Calculated properties

Within PBEsol, Ag4Hg2Sn2S5ClSe2 in P1 (near configuration) (remark: doubtful) is found to have a defect pairing energy (negative when pairing is favourable) of -0.956 eV.

Mg_i^{0} in MgAl4O7 in C2/c (periodic cell with 48 atoms) was studied in AM05, where its calculated max. energy gap near EF equals 3.127 eV and its calculated energy gap between occupied and unoccupied states equals 1.406 eV.

Zn_Al in CaAl2Se4 in Cccm (1 out of 12) was studied in LDA, where its calculated max. energy gap near EF equals 2.509 eV and its calculated energy gap between occupied and unoccupied states equals 0.000 eV.

La2Ni4P3(1 0 0) in I-4m2 (3.9 Å thick film) was studied in PBEsol+DMFT, where its largest persistent d-electron local moment in the paramagnet equals 0.153 μ_B, its maximum instantaneous local moment of a d shell equals 1.016 μ_B and its quasiparticle mass enhancement factor m*/mb equals 1.225.

Within PBEsol, V_Nb^{0} in ordered Ta0.5Nb0.5Co2 in P-6m2 (36-atom cell, chemical potentials of the pure elements) is found to have an E_f of 2.5 eV.

ZrTi3Co4Ge4 in Pm was studied in PET-OMat-S (machine-learned potential), where its formation energy equals -0.6 eV/atom.

A slab model of the (10-10) surface of Zr3C2N (around 8 Å thick, {211} surface in the parent cubic setting, substitutional O on the outermost C sites) was studied in r2SCAN, where its vacuum work function equals 3.5 eV.

Within LDA, Sc2Co2Si(1 0 0) in Immm (3.8 Å thick film) (remark: doubtful: it includes the strain energy of another functional's geometry) is found to have a γ_surf of 2.0 J m-2.

Zr6AuAg(1 0 0) in I4/mmm (4.5 Å thick film) was studied in HSE06, where its vacuum work function equals 3.9 eV.

Within r2SCAN, SrRuPF(1 0 1) in P4/nmm (14.5 Å thick film) is found to have a vacuum work function of 3.9 eV.

Cu3Ta2O8 in P-1 was studied in PBEsol (remark: not the ground state), where its mean density of states in a window of roughly ±0.4 eV centred on EF equals 0.277 states/eV per atom, its spin polarisation near the Fermi level equals -7.68 %, its VRH shear modulus G equals 50.55 GPa, its Young's modulus (Voigt–Reuss–Hill average) equals 132.6 GPa, its maximum zone-centre vibrational frequency of the computational cell equals 785.9 cm^-1 and its maximum spin magnetic moment on a single atom equals 0.577 μ_B.

CrZn4(1 1 0) in I4/m (12.6 Å thick film) was studied in PBEsol, where its magnetization M equals 0.7 Bohr magnetons per atom.

Within HSE06, Pd_Ru in RuCo2NiAl4 in P4/mmm (1 out of 4) is found to have a mean density of states in a window of roughly ±0.4 eV centred on EF of 0.242 states/eV per atom.

Mn substituting for Fe in L12 FePd3 in Pm-3m (1 in 8) was studied in PBEsol+DMFT, where its largest persistent d-electron local moment in the paramagnet equals 4.075 μ_B and its maximum instantaneous local moment of a d shell equals 4.157 μ_B.

Within r2SCAN, the (010) surface of CdHg4SeTe4 in Imm2 (9.1 Å film) is found to have a calculated band gap Eg of 0.9 eV.

Within r2SCAN, TaV5N10 in Cm is found to have a cell volume per atom of 11 Å³/atom.

The (010) surface of VNi2Ge in P21/m (3.8 Å film) was studied in HSE06, where its mean density of states in a window of roughly ±0.2 eV centred on EF equals 0.649 states/eV per atom.

P_i^{0} in In7GaP4As4 in R3m (48-atom cell, chemical potentials of the pure elements) was studied in PET-OMat-S (machine-learned potential), where its E_f equals 2.1 eV.

A vanadium substitutional on tin (site 3 of 3) in Bi2Sn3As6 in Cm (1 out of 9) was studied in HSE06 (remark: doubtful: it includes the strain energy of another functional's geometry), where its substitutional energy equals -0.4 eV.

Within r2SCAN, ordered ZnSe0.5Te0.5(0 1 0) in Cm (6.2 Å thick film) is found to have a γ_surf of 0.4 J m-2.

Pb5CdS6(0 1 0) in C2/m (18.5 Å thick film) was studied in HISS, where its calculated direct band gap equals 1.378 eV.

Within r2SCAN, the (001) surface of MnSbSe2Br in Pnma (12.7 Å film) (remark: not the ground state) is found to have an ionization energy of 4.9 eV.

Y2VAsO8 in I-4m2 was studied in revTPSS, where its cell volume per atom equals 13 Å³/atom.

Within PBEsol, Ir_Nb in fergusonite LaNbO4 in C2/c (1 out of 4) (remark: doubtful: the result may have an error that comes from the set-up or the analysis) is found to have a maximum spin magnetic moment on a single atom of 0.857 μ_B.